Calculated properties

Task: estimate the r2SCAN meta-GGA result for a Ga atom (bonded to 4 O and 1 H; to 5 O without the defect; 1.83 Å from the defect) at an O vacancy holding one H (charge -1; as H on metal; the missing O was bonded to 1 Ga and 3 Zn; nearest metals Zn at 1.6 Å, Zn at 2.2 Å, Zn at 2.2 Å, Ga at 2.3 Å and Zn at 3.3 Å) in amorphous Ga-Zn oxide (Ga:Zn = 1:5) (remark: such values missed their lab check; a learned potential made the glass; it may ionize in a larger cell; metals trap two of the electrons, and in HSE06 such forms are almost never as stable as charge +1).
Answer: NQCC C_Q for Ga-71 -15.8 MHz and electric-field-gradient (EFG) asymmetry η 0.29

Q: What does PBEsol on r²SCAN geometries give for one impact of a neutral 50 eV Ar atom on fluorinated (-111) facet of m-HfO2 carrying 18.3 F per nm² (incident at 75° from the normal, on a line that passes 0.66 Å from F 1.8 Å above the top and 1.29 Å from F 1.0 Å above the top, slab at 0 K, at the moment of the greatest force on the projectile) (remark: not checked against measurements; one trajectory, not a mean)?
A: The relative potential energy (reference: substrate at rest, projectile far from the surface) is 10.32 eV.

Task: estimate the PBEsol on HSE06 geometries result for a nearest-neighbor P_C–P_Si pair in 4H-SiC (4H polytype, charge +1, spin 1/2, on the hexagonal site of C and the quasi-cubic site of Si, about Cs symmetry, nucleus: C with 1 P at 1.79 Å and 3 Si at 1.90 to 1.93 Å, 1.79 Å from the atom with the most spin, mean of 2 alike) (remark: this charge is never the stable one).
Answer: A_iso(¹³C) 19.8 MHz, ¹³C anisotropic hyperfine parameter b (A∥ = a + 2b) 1.74 MHz and net spin within the atom's Voronoi cell 0.027 electrons

Task: estimate the PBEsol ΔSCF on r²SCAN+rVV10 geometries result for a Cl atom (bonded to B, and to Zn of the surface; one of 2 alike) of intact adsorbed BCl3 on hydroxylated wurtzite ZnO(0001), with 5.6 bridging OH per nm² (coverage 0.92 per nm²) (remark: its lab check passed, but had no case like this; the slab has an unscreened polarization field; the slab's own field lowers the top's lines by roughly 0.2 eV against the substrate's; at best metastable, as a reacted form is lower; a bond of the surface opens).
Answer: Cl 2p3/2 core-level binding energy (CLBE, from the surface's pre-adsorption vacuum level, aligned to one measured peak) 201.74 eV